TiSb2 (I4/mcm) | r²SCAN | intrinsic resistivity at 300 K 51 μΩ·cm
Al3BN4 (Cm), p-type conduction | HSE06 with spin–orbit coupling | S (300 K, doping 1e+18 cm⁻³) 580 uV/K | S (300 K, doping 1e+19 cm⁻³) 383 uV/K | S (300 K, doping 1e+20 cm⁻³) 200 uV/K | S (300 K, doping 1e+21 cm⁻³) 86 uV/K
ZnMo2O4 (Fd-3m) | r2SCAN+U (remark: In frozen waves, with the same functional and other k-points, the mode nearest to the one at 220 cm⁻¹ lies at 230, so that frequency is doubtful) | dω_max/dP 6.2 cm-1/GPa | −d ln ω_max/d ln V 1.70 | smallest Gruneisen parameter of phonon modes at 50 cm-1 and above -0.5 | bulk modulus 169 GPa
YAg3Ti4O12 (Im-3) | r²SCAN (remark: may be too low, without LO-TO splitting) | frequency of the highest phonon mode 785 cm^-1